Simulation summary

ZrTi3Pt4Pd8 in I4/mmm was studied in PBEsol, where its atomic volume equals 14.9 Å3/atom.
AgLa2Si2 in #12 was studied in PET-OMAD-S (machine-learned potential), where its atomic volume equals 23.1 Å3/atom.